| Compound | System | Functional | Remark | Scavenging energy for moving this site's O to an interstitial site inside the electrode (negative = favourable) [eV] | Energy change on transferring O from this site to a pre-existing N vacancy in the gate metal (negative if favorable) [eV] |
|---|---|---|---|---|---|
| single missing O atom in a stack of amorphous SiO2 between two TaN(001) electrodes with 4.0 further O atoms per nm² | 9.9 angstrom from the electrode's outer atomic plane at interface no. 2, inside non-crystalline SiO2, bonding partners 2 Si, 8.0×10¹³ per square centimetre | LAK | one site in one model; in the electrode's N vacancy, the O ends in a void beside the site; not checked against measurements | 3.58 | 3.89 |